When VBrCl3 (P2_1/m, No. 11) is calculated with HSE, the calculated least direct gap is 1.95 eV.
We ran HSE on the sodium yttrium scandium sulfide Na3Y2ScS6 (C2/m, No. 12) and found that its calculated least direct gap is 3.49 eV and its calculated band gap with spin-orbit coupling is 3.05 eV.
We ran HSE on the cesium rhenium oxide Cs3ReO5 (Cmcm, No. 63) and found that its calculated least direct gap is 4.12 eV, its calculated band gap with spin-orbit coupling is 4.07 eV and its calculated least direct gap with spin-orbit coupling is 4.07 eV.
We ran HSE on Mg(BF4)2 (C2/c) and found that its calculated least direct gap is 10.64 eV and its calculated band gap with spin-orbit coupling is 10.63 eV.
We ran HSE on RbLiSO3·2H2O (Cm, No. 8) and found that its calculated least direct gap is 6.67 eV and its calculated band gap with spin-orbit coupling is 6.18 eV.
When Ba2AlTaO6 (barium aluminum tantalate) (R-3m, No. 166) is calculated with HSE, the calculated least direct gap is 4.88 eV, the calculated band gap with spin-orbit coupling is 4.85 eV and the calculated least direct gap with spin-orbit coupling is 4.85 eV.
We ran HSE on CdMnO3 (R-3) and found that its calculated least direct gap is 3.15 eV.
When Sr3Ta2O2N4 (I4/mmm) is calculated with HSE, the calculated least direct gap is 0.20 eV, the calculated band gap with spin-orbit coupling is 0.19 eV and the calculated least direct gap with spin-orbit coupling is 0.19 eV.
We ran r²SCAN on the barium holmium protactinium oxide Ba2HoPaO6 (Fm-3m, No. 225) (remark: 4f levels left out) and found that its calculated least direct gap is 3.88 eV, its calculated band gap with spin-orbit coupling is 3.51 eV and its calculated least direct gap with spin-orbit coupling is 3.53 eV.
When the rubidium titanium fluoride Rb2TiF8 (C2/m, No. 12) is calculated with HSE, the calculated least direct gap is 5.52 eV and the calculated band gap with spin-orbit coupling is 5.49 eV.
We ran r²SCAN on the francium sodium copper phosphide FrNa2Cu3P2 (R-3m, No. 166) and found that its calculated least direct gap is 0.56 eV, its calculated band gap with spin-orbit coupling is 0.54 eV and its calculated least direct gap with spin-orbit coupling is 0.54 eV.
We ran HSE on the palladium scandium neptunium oxide PdSc2NpO8 (Cmmm, No. 65) and found that its calculated least direct gap is 2.34 eV.
When LiAgTcCl6 (P-31c) is calculated with HSE, the calculated least direct gap is 2.65 eV.
We ran HSE on the calcium plutonium tantalum nitride Ca3Pu2TaN6 (C2/m, No. 12) and found that its calculated least direct gap is 0.24 eV.
When Rb6SnBr8 (R-3) is calculated with HSE, the calculated least direct gap is 4.35 eV, the calculated band gap with spin-orbit coupling is 4.13 eV and the calculated least direct gap with spin-orbit coupling is 4.21 eV.
We ran HSE on TcTl2Cl2F4 (C2/m, No. 12) and found that its calculated least direct gap is 3.48 eV.